First-principles data

(0001)-oriented β-Si₃N₄ with surface concentrations of 6.0 × 10¹⁴ NH₂/cm² and 6.0 × 10¹⁴ NH/cm², Br atom (bonded to Br) of intact adsorbed Br2, at a coverage of 0.67/nm² by r2SCAN ΔSCF on r2SCAN+rVV10 geometries (remark: not checked against measurements) → Br 3d5/2 BE shift due to initial-state effects (reference: Br attached to one Br in an isolated Br₂ molecule) -2.67 eV